DFT results

| Crystal | Symmetry | Case | Method | Remark | Result |
|---|---|---|---|---|---|
| SnNi2S3 | P-3m1 | - | GAM | doubtful: it relaxed to a cell whose proportions differ from the given one's by over 8% | DOS near EF (about ±0.4 eV) 0.479 states/eV per atom; near-EF spin polarization -7.86 %; maximum local spin moment 1.094 μ_B |
| In5P3Sb2 | C2 | - | mBEEF | - | theoretical largest gap near EF 0.420 eV; theoretical highest occupied to lowest unoccupied eigenvalue gap 0.420 eV |
| La3Ru2Cu4 | C2/m | (110) surface, thickness t = 7.8 Å | HSE | - | theoretical energy gap 0.0 eV |
| Ag4Cu2Al7In | Cm | distant dopant pair | r²SCAN+SOC | - | DOS near EF (about ±0.4 eV) 0.319 states/eV per atom |
| TaVO5 | Pmc21 | neutral O monovacancy (site 2 of 5), 28-atom supercell | TM | - | cell spin magnetic moment 2 μ_B; maximum local spin moment 0.429 μ_B |
| LuB2C | Pbam | (010) surface, 13.5 Å film | HSE | doubtful: it includes the strain energy of another functional's geometry | specific surface energy 3.1 J m⁻² |
| CrMoAs2 | Pmc21 | (010) surface, thickness t = 6.2 Å | HSE | - | DOS near EF (about ±0.2 eV) 0.261 states/eV per atom |
| KYSiS4 | P21 | Bi incorporated on the Si sublattice, 1 in every 4 substituted | DD-RSH-CAM | doubtful | theoretical largest gap near EF 1.888 eV |